Within r2SCAN+rVV10, Mg2HfAs in Pm, #6 is found to have a volume of 21 Å³/atom.
NaAlSi5 in Cmc21 was studied in LAK, where its calculated least direct gap equals 0.50 eV.
Within r2SCAN meta-GGA, Lu3ZnN in Pm-3m, #221 is found to have a bulk modulus of 100 GPa.
Within HSE06 fit to orders, CdFe2Te4 in Pc (transition: Curie) is found to have a mean-field Curie temperature by the fit to orders in HSE06 of 1266 K, a Curie-Weiss temperature by the fit to orders in HSE06 of -1575 K and a magnon bandwidth by the fit to orders in HSE06 of 147 meV.
Within HSE06 hybrid DFT, Th3SbAs3 in R3c, #161 is found to have a calculated least direct gap of 0.50 eV and a calculated band gap with spin-orbit coupling of 0.28 eV.
ZnAl2Si2 in P4/mmm was studied in r2SCAN meta-GGA, where its density equals 3.79 g/cm³, its energy above competing phases equals 276 meV/atom, its cohesive energy equals 3.32 eV/atom and its states at Fermi level equals 0.38 per eV per atom.
Cs2CoO3 in Cmcm, #63 was studied in r2SCAN meta-GGA, where its density equals 4.62 g/cm³, its energy above competing phases equals 19 meV/atom and its cohesive energy equals 3.89 eV/atom.
the BaSrVWO6(01-12) surface in R-3, #148 was studied in r2SCAN meta-GGA, where its ionization energy equals 2.0 eV.
Sr2CoSe4 in Pbcm was studied in r2SCAN meta-GGA (remark: the magnetic order is undecided), where its net magnetic moment equals 0.0 μB/atom.
the Cr2Mn3H5(10-12) surface in P-3m1, #164 was studied in r2SCAN meta-GGA, where its work function equals 4.1 eV.
Within r2SCAN meta-GGA, Ta4CuC3 in P6_3/mmc, #194 is found to have a net magnetic moment of 0.0 μB/atom.
Within r2SCAN meta-GGA, CaVO3 in P2_1/m, #11 is found to have a calculated band gap of 0.7 eV.
Li2CoNi6Ga3 in I4/mmm was studied in r2SCAN meta-GGA, where its formation energy equals -0.3 eV/atom.
Within r2SCAN+rVV10, ZrP2S6 in C2/m, #12 is found to have a volume of 25 Å³/atom.
Within r2SCAN meta-GGA, Ba8In6O17 in C2/m is found to have a shear modulus of 37 GPa and a Young's modulus of 97 GPa.
Within r2SCAN meta-GGA, Sr3RhO5 in P2_1/m, #11 is found to have a density of 5.53 g/cm³, an energy above competing phases of 63 meV/atom, a cohesive energy of 5.12 eV/atom and a states at Fermi level of 0.13 per eV per atom.